First-principles data

crystal; system; functional; remark; vacuum level at the polarization's positive face minus that at its negative face [eV]; change in ionisation energy from the bare film (from the bulk band edge, mean of both faces) [eV]
polar o-phase (Pca21) HfO2 (111) film with 5 layers of metal ions and vacuum on both sides; polar axis along c, under +3% biaxial strain, 1 OH⁻ adsorbed on the positive surface and 1 H⁺ on the negative surface per 48 Å² cell; r2SCAN+rVV10; "not checked against measurements; sensitive to the arrangement of H"; 0.87; -0.47